{"compound": "freestanding (110)-oriented HfO2 thin film 8 cation layers thick, cut from the ferroelectric orthorhombic Pca2_1 phase", "system": "polar axis along c, 1 NH3 adsorbed on each surface per 36 Å² cell", "method": "r2SCAN+rVV10", "remark": "not checked against measurements", "mean bond length in cation plane 1 from each surface, averaged over both sides [angstrom]": 2.091, "mean bond length in cation plane 2 from each surface, averaged over both sides [angstrom]": 2.127, "mean bond length in cation plane 3 from each surface, averaged over both sides [angstrom]": 2.125, "mean bond length in cation plane 4 from each surface, averaged over both sides [angstrom]": 2.130}
{"compound": "α-cristobalite SiO2(101) with 4.9 single silanols per nm²", "system": "N atom (in C6H20HfN3O3Zr; bonded to 2 C and Zr; one of 3 alike) of the adsorbed product of the step Hf-O-H* + Zr(NMe2)4 → Hf-O-Zr(NMe2)3* + HNMe2 (earlier: HfCl4 binds at O-H and loses Cl as HCl, then H2O replaces the grafted group's Cl with OH, releasing HCl (three times)), coverage 0.61 per nm²", "method": "PBEsol ΔSCF on r2SCAN+rVV10 geometries", "remark": "not checked against measurements; the product may have lower forms", "N 1s core-electron binding energy shift (ΔCEBE) from N attached to 2 C and one Zr in gaseous Zr(N(CH3)2)4 [eV]": 0.14}
{"compound": "a (001) superlattice of rock-salt MgO and BeO", "system": "4 and 2 cation planes in turn, stress-free, space group Pmn21, pseudocubic axes a ≤ b", "method": "LDA", "remark": "not checked against measurements; the rock-salt cell is probably only metastable", "a-axis lattice constant [angstrom]": 4.213, "b-axis length [angstrom]": 4.213, "c-axis lattice constant [angstrom]": 3.755, "V/f.u. [Å^3]": 16.65, "max(abs(α − 90°), abs(β − 90°), abs(γ − 90°)) [°]": 2.1}
{"compound": "a-InGaO (In:Ga = 1:1)", "system": "O atom (neighbours Ga at 1.89 Å (which has 4 O), Ga at 2.09 Å (5 O), In at 2.16 Å (6 O), In at 2.21 Å (5 O)), quenched, defect-free, sample ID 3, 1 eV broadening applied, energy calibrant: measured ZnO peak", "method": "LAK with a full core hole on r2SCAN geometries", "remark": "not checked against measurements; a learned potential made the glass", "O K-edge σ_abs at peak 1 of 4 [Mb]": 0.89, "X-ray absorption cross-section σ at the 2nd of 4 O K-edge peaks [Mb]": 0.81, "peak absorption cross section σ_peak at the oxygen K edge (3rd peak out of 4) [Mb]": 0.78, "O K-edge absorption cross section at the 4th of 4 peaks [Mb]": 0.36}
{"compound": "Pca2₁ Hf0.5Zr0.5O2 with 12.5% Yb on cation sites, compensated by vacancies on 3.12% of O sites", "system": "fully relaxed, single Hf14Zr14Yb4O62 SQS", "method": "r²SCAN", "remark": "not checked against measurements", "arithmetic mean of the Voigt and Reuss bulk moduli [GPa]": 205, "shear modulus (Voigt–Reuss–Hill average) [GPa]": 90}
{"compound": "interface-adjacent O vacancy for o-Hf0.5Zr0.5O2(100) on a-SiO2", "system": "0.3 Å into the orthorhombic Hf0.5Zr0.5O2 from interface 2, at a site bonded to 1 Hf + 1 Si + 1 Zr", "method": "HSE06", "remark": "one site in one model; the defect moves or rebonds away from this site; this method missed its lab check", "91Zr isotropic hyperfine interaction at the main spin-bearing atom, charge state +1 [MHz]": -36.8}
{"compound": "bare Co(0001)", "system": "reaction HfCl4 → HfCl4* (between the inhibitors) at a full inhibitor layer of (dimethylamino)trimethylsilane (bound by SiMe3(NMe2) → SiC5H14N* + ½ H2; 2.0 per nm²), 1.47 nm² cell", "method": "optB88-vdW//r2SCAN+rVV10", "remark": "not checked against measurements; the inhibitors move aside, over an unknown barrier", "reaction energy to the adsorbed products, relative to the separated reactants [eV]": -1.86}
{"compound": "surface reaction HCOOH(ads) → HCO(ads) + OH(ads) on CH2CHCH2-covered Rh(111) (3.0 CH2CHCH2 per nm²)", "system": "simulation cell of 1.01 nm² in the surface plane", "method": "RPBE//rev-vdW-DF2", "remark": "any barrier to entering the layer is left out", "saddle-point energy with respect to the gaseous reactant [eV]": 1.05}